Computed values

1. NiCu (space group C2/m): EAM (force field) average volume per atom 11.3 Å³/atom
2. ordered Ga0.5In0.5Sb0.5As0.5 (space group P1): PBEsol average volume per atom 28.4 Å³/atom
3. MgSc2Zn (space group P4mm): PET-OMAD-S (machine-learned potential) average volume per atom 20.5 Å³/atom
4. VRuO3 (space group P-1): SevenNet-0 (machine-learned potential) average volume per atom 10.6 Å³/atom
5. Cu2HgSiTe4 (space group Pmn21): PBEsol average volume per atom 27.5 Å³/atom
6. Ga3Al3SbP2As3 (space group Cm): LDA average volume per atom 22.6 Å³/atom
7. CdSnSCl2 (space group Cmcm): r2SCAN+rVV10 average volume per atom 24.6 Å³/atom
8. MgPb2Se3 (space group P-3m1): r²SCAN average volume per atom 26.5 Å³/atom